DFT results

Pt5InP (P4/mmm), (001) in-plane biaxial strain of -1.5% by MACE-MPA-0 (machine-learned potential) → volume 15.8 Å³/atom
Ba3SnTi2O9 (P4/mmm) by DFT (PBEsol) → volume 13.1 Å³/atom
CsRbMg2I6 (P-6m2) by DFT (PBE) → computed minimum direct band gap 3.183 eV
Ag3CuCl2Br2 (R-3m) by GFN1-xTB (tight binding) → bulk modulus B_0 64 GPa